r2SCAN+U predicts that Ag3UI2F6 (C2/m) has a 5p orbital population per I atom (occupied states) of 5.3, an occupied I 5p band centre relative to the VBM of -1.96 eV, a 2p orbital population per F atom (occupied states) of 5.4 and an occupied F 2p band centre relative to the VBM of -4.57 eV.
r2SCAN meta-GGA gives NaHg2GaF8 (P2/m) a 5d orbital population per Hg atom (occupied states) of 9.9, an occupied Hg 5d band centre relative to the VBM of -3.57 eV, a 4s orbital population per Ga atom (occupied states) of 0.4, an occupied Ga 4s band centre relative to the VBM of -5.91 eV, a 4p orbital population per Ga atom (occupied states) of 0.5 and an occupied Ga 4p band centre relative to the VBM of -3.70 eV.
r2SCAN meta-GGA gives Ag4Au2Sn3 (C2/m) a 4d orbital population per Ag atom (occupied states) of 9.8, a mean energy of the filled silver 4d states measured from the Fermi level of -4.95 eV, a 5d orbital population per Au atom (occupied states) of 9.7, a mean energy of the filled gold 5d states measured from the Fermi level of -4.89 eV, a 5s orbital population per Sn atom (occupied states) of 1.7 and a mean energy of the filled tin 5s states measured from the Fermi level of -7.32 eV.
r2SCAN+U+rVV10 gives MoOSeCl$_{7}$ (P-1) a 3p orbital population per Cl atom (occupied states) of 5.2 and an occupied Cl 3p band centre relative to the VBM of -2.26 eV.
r2SCAN+U+rVV10 gives KFeH$_{4}$P$_{4}$O$_{14}$ (P-1) a 3p orbital population per K atom (occupied states) of 6.0, an occupied K 3p band centre relative to the VBM of -10.58 eV, a 3d orbital population per Fe atom (occupied states) of 5.6, an occupied Fe 3d band centre relative to the VBM of -5.43 eV, a 1s orbital population per H atom (occupied states) of 0.4 and an occupied H 1s band centre relative to the VBM of -7.57 eV.
r2SCAN meta-GGA gives Mg$_{6}$Zn$_{5}$Sn (Immm) a 3d orbital population per Zn atom (occupied states) of 10, a mean energy of the filled zinc 3d states measured from the Fermi level of -7.59 eV, a 5s orbital population per Sn atom (occupied states) of 1.8, a mean energy of the filled tin 5s states measured from the Fermi level of -7.62 eV, a 5p orbital population per Sn atom (occupied states) of 4.1 and a mean energy of the filled tin 5p states measured from the Fermi level of -3.12 eV.
r2SCAN+rVV10 gives ordered Ba0.5Ca0.5InI3 (#146) a 5p orbital population per Ba atom (occupied states) of 6.0, an occupied Ba 5p band centre relative to the VBM of -13.22 eV, a 5s orbital population per In atom (occupied states) of 2.0, an occupied In 5s band centre relative to the VBM of -2.77 eV, a 5p orbital population per In atom (occupied states) of 1.0 and a 5p orbital population per I atom (occupied states) of 5.6.
r2SCAN+rVV10 predicts that ZnAl$_{4}$S$_{7}$ (Pmn2$_{1}$) has a 3d orbital population per Zn atom (occupied states) of 10, an occupied Zn 3d band centre relative to the VBM of -6.60 eV, a 3p orbital population per Al atom (occupied states) of 1.6, a 3p orbital population per S atom (occupied states) of 4.8 and an occupied S 3p band centre relative to the VBM of -2.38 eV.
r2SCAN+rVV10 gives LaMg$_{3}$Bi$_{3}$ (P6$_{3}$/m) a 5d orbital population per La atom (occupied states) of 2.0, a 4f orbital population per La atom (occupied states) of 0.2, an occupied La 4f band centre relative to the VBM of -1.19 eV, a 6s orbital population per Bi atom (occupied states) of 1.8, an occupied Bi 6s band centre relative to the VBM of -10.57 eV and a 6p orbital population per Bi atom (occupied states) of 4.5.
r2SCAN meta-GGA predicts that MgNbRuGa (F-43m) has a 4d orbital population per Nb atom (occupied states) of 4.5, an occupied Nb 4d band centre relative to the VBM of -2.16 eV, a 4d orbital population per Ru atom (occupied states) of 7.4, an occupied Ru 4d band centre relative to the VBM of -2.36 eV, a 4s orbital population per Ga atom (occupied states) of 1.2 and an occupied Ga 4s band centre relative to the VBM of -7.33 eV.
r2SCAN meta-GGA predicts that the dysprosium nickel phosphide DyNi2P2 (I4/mmm) has a 5d orbital population per Dy atom (occupied states) of 2.4, a mean energy of the filled dysprosium 5d states measured from the Fermi level of -3.88 eV, a 3d orbital population per Ni atom (occupied states) of 8.9, a mean energy of the filled nickel 3d states measured from the Fermi level of -2.55 eV, a 3p orbital population per P atom (occupied states) of 3.7 and a mean energy of the filled phosphorus 3p states measured from the Fermi level of -5.38 eV.
r2SCAN meta-GGA gives HfRh$_{4}$Zn$_{2}$Ga (P4/mmm) a 4s orbital population per Ga atom (occupied states) of 1.2, a mean energy of the filled gallium 4s states measured from the Fermi level of -7.44 eV, a 4p orbital population per Ga atom (occupied states) of 2.4 and a mean energy of the filled gallium 4p states measured from the Fermi level of -3.87 eV.
r2SCAN meta-GGA predicts that Sr$_{3}$CrN$_{4}$ (Pbca) has a 3d orbital population per Cr atom (occupied states) of 4.2, an occupied Cr 3d band centre relative to the VBM of -3.06 eV, a 2p orbital population per N atom (occupied states) of 4.4 and an occupied N 2p band centre relative to the VBM of -1.80 eV.
r2SCAN+rVV10 predicts that Ba$_{2}$PdPtBi$_{4}$ (Amm2) has a 5p orbital population per Ba atom (occupied states) of 6.0, a mean energy of the filled barium 5p states measured from the Fermi level of -14.10 eV, a 4d orbital population per Pd atom (occupied states) of 9.4, a mean energy of the filled palladium 4d states measured from the Fermi level of -3.20 eV, a 5d orbital population per Pt atom (occupied states) of 9.2 and a mean energy of the filled platinum 5d states measured from the Fermi level of -3.30 eV.
r2SCAN meta-GGA gives TiNbCu$_{2}$Sn$_{4}$ (P4mm) a 3d orbital population per Ti atom (occupied states) of 3.1, a mean energy of the filled titanium 3d states measured from the Fermi level of -1.48 eV, a 4d orbital population per Nb atom (occupied states) of 4.6, a mean energy of the filled niobium 4d states measured from the Fermi level of -2.15 eV, a 3d orbital population per Cu atom (occupied states) of 9.7 and a mean energy of the filled copper 3d states measured from the Fermi level of -3.33 eV.
r2SCAN meta-GGA predicts that Ac2BiIrO8 (P-1) has a 5f orbital population per Ac atom (occupied states) of 0.4, an occupied Ac 5f band centre relative to the VBM of -2.57 eV, a 5d orbital population per Ir atom (occupied states) of 6.2, an occupied Ir 5d band centre relative to the VBM of -4.26 eV, a 2p orbital population per O atom (occupied states) of 4.8 and an occupied O 2p band centre relative to the VBM of -2.72 eV.
r2SCAN meta-GGA predicts that ZrIrBi (F-43m) has a 6p orbital population per Bi atom (occupied states) of 3.5 and an occupied Bi 6p band centre relative to the VBM of -3.40 eV.
r2SCAN+rVV10 gives C$_{4}$H$_{12}$O$_{14}$P$_{2}$Zn (P-1) a 3p orbital population per P atom (occupied states) of 1.1, an occupied P 3p band centre relative to the VBM of -5.04 eV, a 2p orbital population per O atom (occupied states) of 4.9 and an occupied O 2p band centre relative to the VBM of -3.35 eV.
r2SCAN+rVV10 gives Na$_{3}$InU$_{3}$Se$_{8}$ (R-3m) a 5s orbital population per In atom (occupied states) of 1.0, a mean energy of the filled indium 5s states measured from the Fermi level of -6.41 eV, a 5p orbital population per In atom (occupied states) of 1.5, a 6d orbital population per U atom (occupied states) of 2.2, a 5f orbital population per U atom (occupied states) of 3.0 and a mean energy of the filled uranium 5f states measured from the Fermi level of -0.84 eV.
r2SCAN+rVV10 gives C16H13BrFN3O2S (P-1) a 2p orbital population per N atom (occupied states) of 3.3, an occupied N 2p band centre relative to the VBM of -4.23 eV, a 3p orbital population per S atom (occupied states) of 1.5, an occupied S 3p band centre relative to the VBM of -7.51 eV, a 4p orbital population per Br atom (occupied states) of 5.1 and an occupied Br 4p band centre relative to the VBM of -2.81 eV.
r2SCAN+rVV10 gives SrAsS$_{3}$ (P2$_{1}$/c) a 4s orbital population per As atom (occupied states) of 1.4, an occupied As 4s band centre relative to the VBM of -12.34 eV, a 4p orbital population per As atom (occupied states) of 2.9, a 3p orbital population per S atom (occupied states) of 4.8 and an occupied S 3p band centre relative to the VBM of -1.81 eV.
r2SCAN meta-GGA gives Sr$_{3}$Pd$_{2}$Au$_{2}$Sn$_{4}$ (Immm) a 5p orbital population per Sn atom (occupied states) of 3.3 and a mean energy of the filled tin 5p states measured from the Fermi level of -2.51 eV.
r2SCAN+U+rVV10 predicts that Mn$_{2}$PdO$_{6}$ (P-31m) has a 3d orbital population per Mn atom (occupied states) of 4.8, an occupied Mn 3d band centre relative to the VBM of -3.81 eV, a 4d orbital population per Pd atom (occupied states) of 7.9, an occupied Pd 4d band centre relative to the VBM of -3.58 eV, a 2p orbital population per O atom (occupied states) of 4.8 and an occupied O 2p band centre relative to the VBM of -3.00 eV.
r2SCAN meta-GGA predicts that La$_{2}$Rh$_{3}$PdIn$_{2}$ (P3m1) has a 4d orbital population per Pd atom (occupied states) of 9.3, a mean energy of the filled palladium 4d states measured from the Fermi level of -3.05 eV, a 5s orbital population per In atom (occupied states) of 1.2, a mean energy of the filled indium 5s states measured from the Fermi level of -6.03 eV, a 5p orbital population per In atom (occupied states) of 1.9 and a mean energy of the filled indium 5p states measured from the Fermi level of -2.74 eV.
r2SCAN meta-GGA predicts that Ag$_{2}$InGa (R3m) has a 4d orbital population per Ag atom (occupied states) of 9.8, a mean energy of the filled silver 4d states measured from the Fermi level of -5.23 eV, a 5s orbital population per In atom (occupied states) of 1.2, a mean energy of the filled indium 5s states measured from the Fermi level of -5.61 eV, a 5p orbital population per In atom (occupied states) of 2.2 and a mean energy of the filled indium 5p states measured from the Fermi level of -3.95 eV.
r2SCAN meta-GGA gives Y$_{2}$CuAuAl$_{6}$ (P4mm) a 3p orbital population per Al atom (occupied states) of 2.3 and a mean energy of the filled aluminum 3p states measured from the Fermi level of -3.38 eV.
r2SCAN meta-GGA gives CsOsC$_{3}$O$_{3}$Cl$_{3}$ (P2$_{1}$/c) a 2p orbital population per O atom (occupied states) of 4.4, an occupied O 2p band centre relative to the VBM of -5.76 eV, a 3p orbital population per Cl atom (occupied states) of 5.6 and an occupied Cl 3p band centre relative to the VBM of -1.20 eV.
r2SCAN meta-GGA predicts that SrCaMg$_{2}$Si$_{2}$ (P-3m1) has a 3p orbital population per Si atom (occupied states) of 4.4 and a mean energy of the filled silicon 3p states measured from the Fermi level of -2.07 eV.
r2SCAN meta-GGA predicts that MnNiP6 (C2/m) has a 3d orbital population per Mn atom (occupied states) of 6.0, a mean energy of the filled manganese 3d states measured from the Fermi level of -2.05 eV, a 3d orbital population per Ni atom (occupied states) of 8.7, a mean energy of the filled nickel 3d states measured from the Fermi level of -3.35 eV, a 3p orbital population per P atom (occupied states) of 3.4 and a mean energy of the filled phosphorus 3p states measured from the Fermi level of -4.42 eV.
r2SCAN+U gives CuMgGe$_{2}$O$_{6}$ (C2/c) a 3d orbital population per Cu atom (occupied states) of 9.2, an occupied Cu 3d band centre relative to the VBM of -3.21 eV, a 4s orbital population per Ge atom (occupied states) of 0.5, an occupied Ge 4s band centre relative to the VBM of -7.63 eV, a 4p orbital population per Ge atom (occupied states) of 1.0 and an occupied Ge 4p band centre relative to the VBM of -4.52 eV.
r2SCAN meta-GGA predicts that Ta$_{2}$VFe$_{5}$B$_{2}$ (P4/mbm) has a 5d orbital population per Ta atom (occupied states) of 4.0, a mean energy of the filled tantalum 5d states measured from the Fermi level of -3.16 eV, a 3d orbital population per V atom (occupied states) of 3.9, a mean energy of the filled vanadium 3d states measured from the Fermi level of -2.49 eV, a 3d orbital population per Fe atom (occupied states) of 6.9 and a mean energy of the filled iron 3d states measured from the Fermi level of -2.31 eV.
r2SCAN+U+rVV10 predicts that Cs$_{3}$Cu$_{2}$CdBr$_{9}$ (P-3m1) has a 4p orbital population per Br atom (occupied states) of 5.6 and a mean energy of the filled bromine 4p states measured from the Fermi level of -1.77 eV.